We ran r2SCAN+rVV10 on the (010) surface of Sn(SCN)F (space group Pnma) (ending in half a plane of Sn(SCN)F over Sn(SCN)F, from the bulk band edges) and found that its E$_{vac}$ − E$_{VBM}$ is 5.68 eV.
When NiMgO$_{2}$ (100) (space group I4$_{1}$/amd, #141) (NiMgO2 termination above NiMgO2, from the bulk band edges) is calculated with r2SCAN+U, the E$_{vac}$ − E$_{VBM}$ is 5.24 eV.
We ran DFT-HSE06 on GaNi$_{2}$Ti$_{2}$Sb (112) (space group I$\bar{4}$2d, #122) (Ti termination above Ti and 2 Ni, from the bulk band edges) and found that its E$_{vac}$ − E$_{VBM}$ is 4.02 eV.
We ran DFT-HSE06 on the (101) surface of RbK2PdF5 (space group P4/mbm) (ending in F (out of RbPdF) over F, K, K and F, from the bulk band edges) and found that its E$_{vac}$ − E$_{VBM}$ is 7.64 eV.
When ZnHg$_{2}$S$_{3}$ (110) (space group Cmc2$_{1}$, #36) (S termination above HgZnS, from the bulk band edges) is calculated with DFT-HSE06, the E$_{vac}$ − E$_{VBM}$ is 6.18 eV.
When LaAsO$_{3}$ (10$\bar{1}$) (space group P2$_{1}$/m, #11) (As termination above 2 O, from the bulk band edges) is calculated with DFT-r2SCAN, the E$_{vac}$ − E$_{VBM}$ is 5.76 eV.
When the (021) surface of Ca2Ta2O7 (space group C2/m) (ending in O over O, from the bulk band edges) is calculated with DFT-HSE06, the E$_{vac}$ − E$_{VBM}$ is 8.78 eV.
When orthorhombic perovskite TiCaO$_{3}$ (010) (O termination above Ti, from the bulk band edges) is calculated with DFT-r2SCAN, the E$_{vac}$ − E$_{VBM}$ is 6.98 eV.
We ran r2SCAN+rVV10 on NbBa$_{3}$P$_{3}$O (011) (space group Pnma, #62) (BaP termination above BaP and NbO, from the bulk band edges) and found that its E$_{vac}$ − E$_{VBM}$ is 3.55 eV.
We ran DFT-HSE06 on the (001) surface of CuCrZrS4 (space group Imma) (ending in 2 S over 2 Zr, from the bulk band edges) and found that its E$_{vac}$ − E$_{VBM}$ is 5.84 eV.
When Sc$_{4}$Ba$_{3}$O$_{9}$ (01$\bar{1}$2) (space group R$\bar{3}$m, #166) (half a plane of BaO termination above O, from the bulk band edges) is calculated with DFT-r2SCAN, the E$_{vac}$ − E$_{VBM}$ is 4.37 eV.
We ran r2SCAN+rVV10 on SmRb$_{3}$P$_{2}$S$_{8}$ (10$\bar{2}$) (space group P2$_{1}$, #4) (S termination above 2 S, from the bulk band edges) (remark: 4f levels left out) and found that its E$_{vac}$ − E$_{VBM}$ is 5.15 eV.
When HgAg$_{2}$SiTe$_{2}$Se$_{2}$ (100) (space group C2, #5) (Ag termination above Te, from the bulk band edges) is calculated with r2SCAN+rVV10, the E$_{vac}$ − E$_{VBM}$ is 4.95 eV.
We ran r2SCAN+rVV10 on MnMg$_{4}$Te$_{4}$Se (110) (space group I$\bar{4}$, #82) (half a plane of Te termination above Mg, from the bulk band edges) and found that its E$_{vac}$ − E$_{VBM}$ is 6.17 eV.
We ran DFT-HSE06 on SnSr$_{2}$SbAs (10$\bar{1}$) (space group P2$_{1}$/m, #11) (As termination above Sr, from the bulk band edges) and found that its E$_{vac}$ − E$_{VBM}$ is 3.74 eV.
When Al$_{2}$InSb$_{3}$ (010) (space group Cc, #9) (InAlSb$_{2}$ termination above Al$_{2}$Sb$_{2}$, from the bulk band edges) is calculated with DFT-HSE06, the E$_{vac}$ − E$_{VBM}$ is 5.09 eV.
We ran DFT-HSE06 on CuSrSbOSe$_{2}$ (10$\bar{1}$) (space group P2$_{1}$/m, #11) (Cu termination above Se, from the bulk band edges) and found that its E$_{vac}$ − E$_{VBM}$ is 5.05 eV.
When BaAsF$_{10}$B (001) (space group Pnma, #62) (half a plane of F termination above 2 F, As, half a plane of F and 2 F, from the bulk band edges) is calculated with DFT-r2SCAN, the E$_{vac}$ − E$_{VBM}$ is 10.05 eV.
When the (001) surface of BS2 (space group P21/c) (ending in BS2 over BS2, from the bulk band edges) is calculated with DFT-HSE06, the E$_{vac}$ − E$_{VBM}$ is 6.49 eV.
We ran DFT-HSE06 on BiLa$_{3}$Se$_{6}$ (010) (space group Cmc2$_{1}$, #36) (3 Se termination above Bi, from the bulk band edges) and found that its E$_{vac}$ − E$_{VBM}$ is 6.44 eV.
When TaLaBa$_{2}$O$_{6}$ (11$\bar{1}$) (space group C2/m, #12) (O termination above 2 Ba, from the bulk band edges) is calculated with DFT-r2SCAN, the E$_{vac}$ − E$_{VBM}$ is 4.05 eV.
We ran DFT-r2SCAN on monoclinic wolframite-type WCuO$_{4}$ (110) (space group P2/c, #13) (O termination above O, from the bulk band edges) and found that its E$_{vac}$ − E$_{VBM}$ is 7.73 eV.
When CuBi$_{2}$KS$_{4}$ (110) (space group Cmc2$_{1}$, #36) (S termination above K, from the bulk band edges) is calculated with DFT-HSE06, the E$_{vac}$ − E$_{VBM}$ is 5.16 eV.
We ran DFT-HSE06 on ZnCu$_{2}$GeSe$_{2}$S$_{2}$ (111) (space group Fmm2, #42) (half a plane of Zn termination above Se, from the bulk band edges) and found that its E$_{vac}$ − E$_{VBM}$ is 5.22 eV.
When GdP$_{5}$ (010) (space group P2$_{1}$/m, #11) (half a plane of GdP termination above P, from the bulk band edges) is calculated with DFT-r2SCAN, the E$_{vac}$ − E$_{VBM}$ is 4.68 eV.
When the (10-11) surface of SiO2 (space group P6222) (ending in O over Si, from the bulk band edges) is calculated with DFT-r2SCAN, the E$_{vac}$ − E$_{VBM}$ is 8.13 eV. Experimentally, SiO2 (amorphous) has an ionisation energy of 9.4 eV.
We ran DFT-r2SCAN on the (110) surface of CdZnGe2As4 (space group I-4) (ending in As over ZnGe, from the bulk band edges) and found that its E$_{vac}$ − E$_{VBM}$ is 5.10 eV.
When Ba$_{2}$TeSe$_{5}$ (001) (space group Cm, #8) (Te termination above BaSe$_{2}$, from the bulk band edges) is calculated with DFT-HSE06, the E$_{vac}$ − E$_{VBM}$ is 4.56 eV.
When the (40-1) surface of MgNb3O8 (space group Cm) (ending in 0.5 O (out of 2 O) over O, from the bulk band edges) is calculated with DFT-HSE06, the E$_{vac}$ − E$_{VBM}$ is 4.54 eV.
When the (100) surface of C12H12BN8Tl (space group P-1) (ending in Tl over H, from the bulk band edges) is calculated with r2SCAN+rVV10, the E$_{vac}$ − E$_{VBM}$ is 5.38 eV.
We ran DFT-HSE06 on the (100) surface of Ba3In2O5F2 (space group I4/mmm) (ending in Ba3In2O5F2 over Ba3In2O5F2, from the bulk band edges) and found that its E$_{vac}$ − E$_{VBM}$ is 4.38 eV.
When ZnGeO$_{3}$ ilmenite (10$\bar{1}$4) (O termination above 2 O, from the bulk band edges) is calculated with DFT-r2SCAN, the E$_{vac}$ − E$_{VBM}$ is 8.01 eV.